{"compound": "orthorhombic ordered Mg0.8Zn0.2Se", "space_group": "#36", "method": "r2SCAN meta-GGA", "cell volume per atom [A^3/atom]": 25.6}
{"compound": "monoclinic NiSi3", "space_group": "#11", "method": "r2SCAN meta-GGA", "density [g/cm3]": 4.24, "E_hull (compound itself excluded from the hull) [meV atom⁻¹]": 127, "cohesive energy (E_coh) [eV per atom]": 4.80, "DOS at the Fermi level [per eV per atom]": 0.28}